Calculated properties

r2SCAN+rVV10 run on glassy Se-Ge (12 at.% Ge, balance Se) (remark: a learned potential made the glass; its conductivities tend to be high) finished: minimum thermal conductivity κ_min at 300 K from the Cahill model = 0.22 W m⁻¹ K⁻¹, Cahill–Pohl κ_min(T → ∞) = 0.23 W m⁻¹ K⁻¹, longitudinal acoustic velocity = 1.97 km s⁻¹, shear wave speed = 1.02 km s⁻¹
r2SCAN+rVV10 run on glassy LaAlON (27.6 at.% La, 14.2 at.% Al, 48.8 at.% O and 9.3 at.% N) (remark: a learned potential made the glass) finished: minimum thermal conductivity κ_min at 300 K from the Cahill model = 0.81 W m⁻¹ K⁻¹, Cahill–Pohl κ_min(T → ∞) = 0.89 W m⁻¹ K⁻¹, longitudinal acoustic velocity = 4.94 km s⁻¹, shear wave speed = 2.50 km s⁻¹